Calculated properties

product adduct of the vapor-phase abstraction step WBr5 + SiCl3 → WBr4 + SiBrCl3, triplet state; ωB97X-D3(BJ); tungsten–bromine distance for the bond that the reaction cleaves 2.79 Å; Mayer bond order for the tungsten–bromine bond that undergoes cleavage in the reaction 0.31; Si–Br separation for the bond created by the reaction 2.23 Å; Mayer bond order (MBO) of the Si–Br bond created during the reaction 1.07